Calculated properties

Os₃Sb₂As₄ in #14, no spin
functional: DFT-r2SCAN
formation energy: -0.17 eV/atom

Ca2Pt2Ge in Immm
functional: DFT-PBE
formation energy: -0.92 eV/atom

AlCrO₄H₂ in #164
functional: r2SCAN+rVV10
formation energy: -2.23 eV/atom

HfNCl in P3m1
functional: r2SCAN+rVV10
formation energy: -1.92 eV/atom

InMoI2Br4 in Pmma
functional: r2SCAN+U+rVV10
formation energy: -0.77 eV/atom

Ni₇Ga₂O₁₀ (nickel gallium oxide) in #164
functional: r2SCAN+U
formation energy: -1.44 eV/atom

PaTaO₅ (protactinium tantalum oxide) in #28
functional: DFT-PBEsol
formation energy: -3.26 eV/atom

rock-salt AgBr
functional: DFT-HSE06
formation energy: -0.49 eV/atom
observed: formation enthalpy -100.37 kJ/mol (298 K)

K3NaPt2As4 in Pc
functional: r2SCAN+rVV10
formation energy: -0.57 eV/atom

ZrAlGe (zirconium aluminum germanide) in #63
functional: DFT-r2SCAN
formation energy: -0.56 eV/atom

TiTaNi6 in Pmm2
functional: DFT-r2SCAN
formation energy: -0.37 eV/atom

ZrFeSi (zirconium iron silicide) in #62
functional: DFT-PBE
formation energy: -0.77 eV/atom

Hg₂CrMoF₆ (mercury chromium molybdenum fluoride) in #139
functional: DFT-PBE
formation energy: -1.80 eV/atom

intermetallic Ca₂Ir₃Al in #166
functional: DFT-r2SCAN
formation energy: -0.65 eV/atom

NbTeCl in P31m
functional: r2SCAN+rVV10
formation energy: -0.93 eV/atom

KC₂N₃ in #8
functional: DFT-r2SCAN
formation energy: -0.24 eV/atom

CaSnGeO₅ in #15
functional: DFT-r2SCAN
formation energy: -2.30 eV/atom

beta-TiCl₃
functional: r2SCAN+rVV10
formation energy: -1.98 eV/atom
observed: TiCl3 (phase not stated): formation enthalpy -172.3 kcal/mol (298 K, reduction equilibria)

AgSO₄ in #15
functional: DFT-r2SCAN
formation energy: -1.01 eV/atom

Ni₂S₅ (nickel sulfide) in #4
functional: DFT-PBE
formation energy: -0.21 eV/atom

RbGdRu₄P₄ (rubidium gadolinium ruthenium phosphide) in #123
functional: DFT-r2SCAN
formation energy: -0.93 eV/atom

Na₂CrO₂F in #186
functional: DFT-PBE
formation energy: -2.12 eV/atom

Fe₂PtGe (iron platinum germanide) in #216
functional: DFT-r2SCAN
formation energy: -0.14 eV/atom

Ba₂Mn₄GeP₃ in #123
functional: DFT-r2SCAN
formation energy: -0.88 eV/atom

Cs2Fe2AuO3 in R32
functional: DFT-r2SCAN
formation energy: -1.32 eV/atom

intermetallic Mn₄Co₄NiSn in #160
functional: DFT-PBE
formation energy: -0.03 eV/atom

Dy₂GeTe in #194, no spin
functional: DFT-PBE
formation energy: -1.19 eV/atom

Lu₃O₃ClF₂ in #164
functional: DFT-PBE
formation energy: -3.52 eV/atom

RbDy₂CuSe₄ (rubidium dysprosium copper selenide) in #63
functional: DFT-PBE
formation energy: -1.50 eV/atom

Lu₄Ir₇Si₆ (lutetium iridium silicide) in #229
functional: DFT-r2SCAN
formation energy: -1.12 eV/atom

Cu₂MnAl Heusler alloy in #225
functional: DFT-PBEsol
formation energy: -0.08 eV/atom

B₂O₃ in #9
functional: DFT-r2SCAN
formation energy: -2.52 eV/atom
observed: B2O3 (α (hexagonal), P3121): formation enthalpy -1272.8 kJ/mol (single crystal)